Simulation summary

Formula & Case & Functional & Remark & (+1/0) charge transition level above the VBM of amorphous Si3N4 [eV] \\
\hline
Si dangling bond (backed by two N and one O) near the interface of SiO2 on Si3N4 & depth in a-Si3N4 = 0.7 Å, relative to interface 2 & hybrid DFT (HSE06) & one site in one model; its depth differs with its charge; this method missed its lab check & 2.04 \\